First-principles data

Task: estimate the r2SCAN with HSE06 band edges result for a missing O atom in ZnZrNb2O8 in No. 3 (Wyckoff position 2e at (0.28, 0.8, 0.81)) (remark: further charges may be stable).
Answer: zero-phonon transition energy for hole capture by the q = 0 defect 3.69 eV, lattice reorganization energy λ (h⁺ capture, initial q = 0) 1.52 eV, average phonon energy ⟨ħω⟩ for hole trapping at a defect of charge 0 37 meV, HR factor S, lower limit (h⁺ capture, charge state 0) 41.1, classical hole capture barrier (q = 0) 0.77 eV and vertical emission energy for radiative hole capture by the 0 state 2.17 eV

Task: estimate the r2SCAN+rVV10 result for IrTeSe in P3m1.
Answer: V_zz at the Ir nucleus 5.82 ×10²¹ V/m², η of the EFG at Ir 0.00, absolute value of the nuclear quadrupole coupling constant of iridium 115 MHz and frequency of the uppermost Ir NQR line 57.4 MHz

Q: What does r2SCAN+SOC give for WFeNi14 in No. 123?
A: The magnetocrystalline anisotropy constant is -0.27 MJ/m³ and the magnetic anisotropy energy (MAE) is -0.022 meV per magnetic atom.

Q: What does r2SCAN meta-GGA give for Ti4SnTe8 in No. 166?
A: The Curie temperature T_C is 169 K.

Q: What does r2SCAN+SOC give for MnPd6Ge in P4/mmm?
A: The magnetocrystalline anisotropy constant is -0.17 MJ/m³.

Q: What does r2SCAN meta-GGA give for MgRh2Se4 in Fd-3m?
A: The m*_pol (electron) is 0.36 m_0 and the m* (hole polaron) is 1.6 m_0.

Task: estimate the r2SCAN meta-GGA result for the 197Au Mössbauer spectrum of Ni2Cu8Au in C2/m.
Answer: Au Mössbauer ΔE_Q 0.33 mm/s, V_zz at the Au nucleus 2.77 ×10²¹ V/m² and η of the EFG at Au 0.89

Task: estimate the r2SCAN shifted to the HSE06 gap result for LiAg5F8 in No. 5.
Answer: n(589 nm) 1.10

Task: estimate the r2SCAN+rVV10 result for BaAg2SnSe2S2 in No. 5.
Answer: root mean square displacement (RMSD) of Ag along the crystallographic a axis at 298 K 0.166 Å, square root of the b-axis mean-square displacement of Ag at 298 K 0.175 Å, rms displacement of Ag along c at 298 K 0.144 Å, root mean square displacement (RMSD) of Ba along the crystallographic a axis at 298 K 0.124 Å, square root of the b-axis mean-square displacement of Ba at 298 K 0.120 Å and rms displacement of Ba along c at 298 K 0.132 Å

Q: What does r2SCAN with HSE06 band edges give for Y incorporated on the Ba sublattice in Ba(NO3)Cl in No. 62 (chemical potentials set by the host's decomposition products) (remark: further charges may be stable)?
A: The charge-state +1 formation energy (E_F at the VB maximum) is 0.64 eV, the charge-state 0 formation energy (E_F at the VB maximum) is 4.46 eV and the charge-state -1 formation energy (E_F at the VB maximum) is 7.93 eV.

Task: estimate the r2SCAN meta-GGA result for moganite-type AlPO4 (300 K).
Answer: a-axis phonon thermal conductivity κ_ph 6.5 W/(m K), lattice thermal conductivity κ_l in the b direction 3.0 W/(m K) and lattice thermal conductivity along the c axis 5.3 W/(m K)

Q: What does r2SCAN+SOC give for BiGa2S4 in No. 126?
A: The Seebeck coefficient S of the undoped material at 900 K is 364 μV/K.